First-principles data

| Compound | Space group | System | Functional | Remark | log10 of the equilibrium concentration of dissolved Br in atoms per host atom at 100 °C | log10 of the equilibrium concentration of dissolved Br in atoms per host atom at 400 °C | log10 of the equilibrium concentration of dissolved Br in atoms per host atom at 800 °C |
|---|---|---|---|---|---|---|---|
| Rh | Fm-3m | interstitial Br, under 1 bar each of HBr and H2, if no compound forms | RPBE on rescaled r2SCAN geometries | not checked against measurements; the small cell strains the interstitial, raising its energy | -104.9 | -60.7 | -40.2 |
| Ir (iridium) | Fm3̄m | bromine at an interstitial site, p(HBr) = p(H₂) = 1 bar, assuming no compound formation | RPBE on rescaled r2SCAN geometries | not checked against measurements; the small cell strains the interstitial, raising its energy | -157.8 | -90.0 | -58.5 |
| Mo (molybdenum) | Im3̄m | bromine at an interstitial site, p(HBr) = p(H₂) = 1 bar, assuming no compound formation | r2SCAN+rVV10 on rescaled r2SCAN geometries | not checked against measurements; the small cell strains the interstitial, raising its energy | -127.6 | -72.7 | -47.1 |
| CuAl₂ (copper dialuminide) | I4/mcm | bromine at an interstitial site, p(HBr) = p(H₂) = 1 bar, assuming no compound formation | r2SCAN meta-GGA | not checked against measurements; the small cell strains the interstitial, raising its energy | -47.6 | -28.9 | -20.1 |